First-principles data

r2SCAN predicts that orthorhombic La-Ag-Ga compound LaAg5Ga2 (Immm) has a reflectance (450 nm) of 56 %, a reflectance (550 nm) of 65 %, a reflectance (633 nm) of 71 % and a reflectance (650 nm) of 72 %.
r2SCAN predicts that tetragonal V-Cu-Zn compound VCuZn (I4mm) has a reflectance (450 nm) of 54 %, a reflectance (550 nm) of 54 %, a reflectance (633 nm) of 52 % and a reflectance (650 nm) of 52 %.